Formula & Space group & System & Functional & E$_{surf}$ [J/m^2] \\
\hline
C$_{3}$N$_{6}$Y$_{2}$(11$\bar{2}$0) & R$\bar{3}$c & - & r2SCAN & 0.68 \\
MgNi$_{2}$Sn$_{2}$(113) & Pmmn & treated as non-magnetic & r2SCAN & 1.05 \\